Computed values

[DFT-HSE06] Cs2LaUS4 (P2/m): theoretical minimum direct band gap = 0.70 eV